| Compound | System | Functional | Remark | Result |
|---|---|---|---|---|
| low-density amorphous form of SiO₂ | one He atom | r2SCAN+rVV10 | not checked against measurements; the glass is a bond-switching model; in some cells what the saddle joins is unconfirmed, or the top is approximate, as no saddle converged | barrier to permeation (highest point of the easiest path through the glass, relative to the free gas, median over 5 cells) -0.01 eV; barrier to permeation with zero-point energy (highest point of the easiest path through the glass, relative to the free gas, median over 5 cells) 0.00 eV; barrier to diffusion (highest point of the easiest path through the glass, relative to the lowest site, median over 5 cells) 0.03 eV; barrier to diffusion with zero-point energy (highest point of the easiest path through the glass, relative to the lowest site, median over 5 cells) 0.03 eV |
| low-density a-InGaZnO₄ model with ρ = 5.53 g·cm⁻³ | O atom (neighbours Zn at 1.95 Å (which has 4 O), Zn at 1.96 Å (5 O), In at 2.21 Å (6 O), In at 2.28 Å (6 O)), pristine structure from quench run 8 | LAK ΔSCF on r2SCAN geometries | not checked against measurements; a learned potential made the glass | core-level O 1s binding-energy shift (relative to its element's mean in the defect-free film) -0.83 eV |